Formula; Space group; System; Functional; Result; experimental value
FeCuO4; -; isolated sheet; DFT (PBEsol); calculated energy band gap 0.00 eV; -
TiWO5; Amm2; -; DFT-LDA; "lattice parameter a 3.742 Å; b lattice parameter 3.780 Å; cell length c 12.55 Å; ρ 5.830 g/cm3; mean nearest-neighbour distance 1.874 Å"; -
Cd3Hg2ZnTe6; P3m1; -; DFT (PBEsol); enthalpy of formation -0.29 eV per atom; -
β-MnAu; -; under biaxial strain of +3% in the (111) plane, other dimensions fixed; DFT (r2SCAN); "average DOS within approximately ±0.4 eV of the Fermi level 0.431 states/eV per atom; max. atomic spin moment ms 4.259 μB"; unstrained MnAu (body-centred tetragonal, c/a < 1, P4/mmm): ordered moment 4.2 μB (for Mn)